With r2SCAN, we obtain for CuSnF6 in P-1 a ρ_calc of 4.68 g/cc, a decomposition energy ΔE_d (compound minus competing phases) of -50 meV per atom and an E_coh of 3.93 eV per atom.
Calculations on KIr₃Ga₂ in P6/mmm, No. 191 with r2SCAN yield a ρ_calc of 11.84 g/cc, an E_coh of 4.76 eV per atom and a density of states at the Fermi energy of 0.68 per eV per atom.